Simulation summary

An ordered monolayer of the thiol C11H22S (R-SH → RS* + ½ H2, R = undec-10-enyl) on clean Ru(0001) single-crystal surface (packing density 3.97 molecules/nm², 1 per supercell) was studied in rev-vdW-DF2 (remark: this kind of calculation missed its lab check; such tilts were far too large), where its θ$_{tilt}$ of the chains (vs surface normal) equals 49 deg.
An ordered monolayer of the phosphonic acid C4H11O3P (R-PO(OH)2 → RPO3* + H2, R = butyl) on clean Mo(110) single-crystal surface (packing density 3.58 molecules/nm², 1 per supercell) was studied in rev-vdW-DF2 (remark: this kind of calculation missed its lab check; such tilts were far too large), where its θ$_{tilt}$ of the chains (vs surface normal) equals 51 deg.